Simulation summary

Formula; Space group; Theory; Result
C28H14Cl2N4; P-1; r²SCAN+rVV10; "electron mass (along a) 0.38 m_e; electron mass (at 3° from b) 4.6 m_e"
Mg-Zr compound MgZr; P-3m1; r2SCAN meta-GGA; states at the Fermi level 0.56 per eV per atom